Computed values

Formula	System	Theory	Result
second intermediate on the aqueous F⁻ pathway for breaking the Si-Si bond of the SiH₂(SiH₃)-SiH₃ silicon cluster	6 further explicit waters, etchant at 1 mol/L, associative path; at this point: with the bond broken and a new group on the center	B3LYP-D4/C-PCM	Si–Si_LG distance (LG: leaving group) 4.065 Å; new Si–F bond length 1.665 Å; angle θ between the newly formed bond and the bond to the leaving group (LG) 87 degrees
third saddle point in the aqueous-phase reaction of OH⁻ with the Si-Si bond of SiF₃-SiH₂F (Si cluster model)	3 further explicit waters, etchant at 1 mol/L, associative path; at this point: 2 H transfers	B3LYP-D4/C-PCM	Si–Si_LG distance (LG: leaving group) 4.240 Å; unsigned wavenumber of the imaginary mode 524 cm-1
the second transition state in the aqueous oxidation of the Si-Si bond of SiF3-SiH2F (a cluster model of silicon) by HO2⁻	3 further explicit waters, etchant at 1 mol/L, multistep oxidation; at this point: Si-O forms, Si-O breaks and H transfer	B3LYP-D4/C-PCM	Si–Si_LG distance (LG: leaving group) 2.378 Å; unsigned wavenumber of the imaginary mode 590 cm-1
second TS for breaking the Si-Si bond of Si(SiH₃)(OH)₂-SiH₃ (model cluster for silicon) by HF in water	2 further explicit waters, etchant at 1 mol/L, associative path; at this point: Si-Si breaks and 2 H transfers	B3LYP-D4/C-PCM	Si–Si_LG distance (LG: leaving group) 3.471 Å; unsigned wavenumber of the imaginary mode 55 cm-1
second intermediate in the aqueous oxidation of the Si-Si bond of SiH(OH)2-SiH3 (a cluster model of silicon) by peracetic acid with HF	3 further explicit waters, etchant at 1 mol/L, its parts already together, multistep oxidation; at this point: adduct	B3LYP-D4/C-PCM	Si–Si_LG distance (LG: leaving group) 2.360 Å
third intermediate in the aqueous cleavage of the Si-Si bond of SiF2-Si on an edge of a ten-atom cage cut from silicon and capped with H, as on a (100) face (a cluster model of silicon) by NH2O⁻	3 further explicit waters, etchant at 1 mol/L, associative path; at this point: adduct	B3LYP-D4/C-PCM	Si–Si_LG distance (LG: leaving group) 2.482 Å
the second intermediate in the aqueous cleavage of the Si-Si bond of Si(SiH3)F2-SiH3 (a cluster model of silicon) by OH⁻	6 further explicit waters, etchant at 1 mol/L, associative path; at this point: with the bond broken and a new group on the center	B3LYP-D4/C-PCM	Si–Si_LG distance (LG: leaving group) 6.822 Å; new Si–O bond length 1.611 Å; angle θ between the newly formed bond and the bond to the leaving group (LG) 49 degrees
second transition state in the aqueous cleavage of the Si-Si bond of SiF3-SiH3 (a cluster model of silicon) by water (helped by H3PO4)	3 further explicit waters, etchant at 1 mol/L, associative path; at this point: Si-Si breaks and 2 H transfers	B3LYP-D4/C-PCM	Si–Si_LG distance (LG: leaving group) 3.158 Å; unsigned wavenumber of the imaginary mode 177 cm-1